Simulation summary

ordered InSe₀.₇₅S₀.₂₅ in P3m1 by PBE+D3(BJ) → formation energy per atom -0.51 eV/atom
Ag₄PdNiSn₂ in Pm by TPSS (remark: doubtful: it includes the strain energy of another functional's geometry) → formation energy per atom -0.09 eV/atom
K₆CdTe₄ in P6₃mc by PW91 (remark: doubtful: it includes the strain energy of another functional's geometry) → formation energy per atom -0.99 eV/atom
MgIn₂GeO₆ in P4/mmm by PBEsol → formation energy per atom -1.36 eV/atom
K4AgAuP2 in C2/m, C2/m order with 33% unlike pairs by PBE (remark: doubtful: it includes the strain energy of another functional's geometry) → formation energy per atom -0.43 eV/atom
ordered WS₁.₂₅Se₀.₇₅ in Pm, 55% unlike-species pairs, Pm ordering by PET-OMat-S (machine-learned potential) (remark: doubtful: it includes the strain energy of another functional's geometry) → formation energy per atom -0.70 eV/atom
Co₃In₂ in R3̄m by PBEsol (remark: doubtful: it includes the strain energy of another functional's geometry) → formation energy per atom 0.08 eV/atom
ordered Ba₀.₅Ca₀.₅O in P6̄m2 by MACE-MPA-0 (machine-learned potential) → formation energy per atom -2.67 eV/atom